crystal	symmetry	case	theory	remark	result	measured
MgZrTa2O8	#15	-	DFT (r2SCAN)	-	G 72 GPa; elastic modulus (E) 182 GPa	-
LiAlO2	Fd-3m	-	DFT (r2SCAN)	-	density 3.47 g/cm3; formation energy ΔEcp relative to the most competing phases 8 meV per atom; E_coh 5.67 eV per atom	LiAlO2 (phase not stated): density 2.55 g/cm³
Ra3Mo2O9	Cm	(010) surface	HSE06, as a correction to r2SCAN+U	a learned potential puts a cut that couldn't be used 0.25 J/m² lower	HSE06 electron affinity 2.67 eV; E_vac − E_VBM (HSE06) 6.33 eV	-
Li2Ni31O32	#164	-	r2SCAN+U	-	max. atomic moment 1.67 Bohr magnetons; magnetisation μ0M 0.04 T; energy change from FM to the most stable non-FM ordering -105 meV per magnetic atom	-
ordered WTe0.5S1.5	#194	-	hybrid DFT (HSE06)	-	calculated band gap Eg 1.4 eV	-
Y7AlW8O32	#1	-	r2SCAN+U	-	density 7.23 g/cm3	-
Na3CuNb2Sb2O12	P-1	(001) surface	DFT (r2SCAN)	-	H2O adsorption energy at a metal or metalloid cation site -0.53 eV; CO adsorption energy at a metal or metalloid cation site -1.29 eV; cation-site adsorption energy of CO relative to that of H2O -0.76 eV	-
Zr4Ge3Si	Pmm2	(111) surface	RPBE	-	RPBE adsorption energy of N -1.04 eV	-
SrSc39O5N35	#83	-	DFT (r2SCAN)	-	ΔEf -2.3 eV per atom	-
RbSr5Cr8P8	#123	-	r2SCAN+rVV10	-	net spin moment 0.0 Bohr magnetons per atom	-
Hf11N12	P-3m1	-	DFT (PBEsol)	-	net spin moment 0.0 Bohr magnetons per atom	-
Ba2Y2O5	#55	-	DFT (r2SCAN)	-	net spin moment 0.0 Bohr magnetons per atom	-